With DFT-PBEsol, we obtain for Zr₄RuAlC₂ in #187 an average DOS within approximately ±0.4 eV of the Fermi level of 0.563 states/eV per atom.
With DFT (r2SCAN), we obtain for a neutral Al vacancy in Hf4AlC2Se in P-6m2 (32-atom cell) an average DOS within approximately ±0.4 eV of the Fermi level of 0.294 states/eV per atom.
With r²SCAN+SOC, we obtain for Hf incorporated on the Zr sublattice in Zr₃PtNiAuZn₃ in #143 (site fraction 1/9) an average DOS within approximately ±0.4 eV of the Fermi level of 0.548 states/eV per atom.
Calculations on Ba5Mg4In4 in C2/m with DFT (r2SCAN) yield an average DOS within approximately ±0.4 eV of the Fermi level of 0.774 states/eV per atom.